Simulation summary

Calculations on a (011)-oriented surface of TlICl4 (space group Fddd, no. 70) with r2SCAN yield a γ_surf of 0.1 J/m^2.
Calculations on a (001)-oriented surface of zinc pyroarsenate (Zn2As2O7) (space group C2/m, no. 12) with r2SCAN yield a γ_surf of 0.6 J/m^2.
With r²SCAN+rVV10, we obtain for a (001)-oriented surface of BiCa2 (space group I4/mmm, no. 139) a γ_surf of 0.6 J/m^2.
With r²SCAN+rVV10, we obtain for a (116)-oriented surface of Os2ThGe2 (space group I4/mmm, no. 139) a γ_surf of 1.9 J/m^2.
Calculations on a (0001)-oriented surface of PtMg2Si (space group P6_3/mmc, no. 194) with r2SCAN yield a γ_surf of 0.9 J/m^2.
Calculations on the (10-14) surface of ScFeCo2 (space group R-3m) with r2SCAN yield a γ_surf of 2.2 J/m^2.
With r2SCAN, we obtain for a (110)-oriented surface of V4Sr4O11 (space group C2/m, no. 12) (remark: perhaps lowered by a distortion) a γ_surf of 1.1 J/m^2.
Calculations on the (111) surface of Hf2O (space group Pnnm) with r2SCAN yield a γ_surf of 1.9 J/m^2.